{"compound": "Pb4SeTe3", "space_group": "R-3m", "system": "-1.5% uniaxial strain along [11-20]", "method": "DFT (PBE)", "strain energy per atom [meV per atom]": 1.158, "uniaxial stress σ (positive in tension) [GPa]": -0.714}
{"compound": "Al2H", "space_group": "R-3m", "method": "optB86b-vdW", "DOS within ~0.2 eV of EF [states/eV per atom]": 0.302, "average Fermi velocity [10⁵ m/s]": 12.12}